Simulation summary

compound  symmetry  system  method  result
TaMnCoAl  F-43m  -  r²SCAN  shear modulus G 146 GPa; Young's modulus (Y) 360 GPa
Mg9PtAu8Sn9  I-4m2  -  r²SCAN  heat of formation -0.50 eV/atom
KInSe  P63mc  neutral selenium-site vacancy (VSe)  r²SCAN+rVV10  vacancy-induced change in total magnetic moment 0.00 Bohr magnetons
LiTaTeO6  P42nm  -  r²SCAN  bulk modulus 147 GPa